DFT results

When Zn2KBO3Br2 (R32, rhombohedral) is calculated with MS1, the formation enthalpy is -1.82 eV/atom.
When AuSr2As (R3m, rhombohedral) is calculated with LDA (VWN) (remark: doubtful: it includes the strain energy of another functional's geometry), the structural energy difference relative to the Fm-3m form is 159.7 meV atom⁻¹.
We ran LDA on PN (P1) and found that its calculated direct gap Eg,dir is 2.002 eV.
When AlScO3 (R3c, rhombohedral) is calculated with PBEsol (remark: doubtful), the me* is 2.73 m_e.
When Zr3Se2Te4 (P-3m1, trigonal) is calculated with r2SCAN+D3(BJ), the D(E) averaged from about 0.2 eV below to about 0.2 eV above EF is 0.242 states/eV per atom, the Voigt–Reuss–Hill shear modulus is 20.51 GPa, the aggregate Young's modulus Y (VRH) is 49.67 GPa, the elastic constant C11 is 82.33 GPa, the elastic constant C12 is 15.96 GPa and the elastic constant C13 is 10.45 GPa.
We ran SCAN+rVV10 on AuCsF6 (R-3m, rhombohedral) (-1% (0001) biaxial strain) and found that its mean atomic volume is 17.1 Å3/atom.
We ran HSE06 on ordered Sn0.625Si0.375 (P-43m, cubic) and found that its calculated direct gap Eg,dir is 0.407 eV.
When Sc2S (P-3m1, trigonal) (uniaxial strain ∥ [1-100]: +2.4%) is calculated with PET-MAD-S 1.6 (machine-learned potential), the mean atomic volume is 21.0 Å3/atom.
When Zn2CdBe2Se5 (R3m, rhombohedral) is calculated with SOGGA11, the direction-averaged optical dielectric constant is 6.656 and the zero-frequency electronic refractive index (directional average) is 2.580.
We ran WC on Ni2YGeP (I4mm, tetragonal) and found that its D(E) averaged from about 0.2 eV below to about 0.2 eV above EF is 0.452 states/eV per atom.
We ran PBEsol on Al2ZnZr (P4/mmm, tetragonal) and found that its formation enthalpy is -0.50 eV/atom.
When Ir3Pd3Ge2Si (Amm2) is calculated with MACE-MPA-0 (machine-learned potential), the mean atomic volume is 14.7 Å3/atom.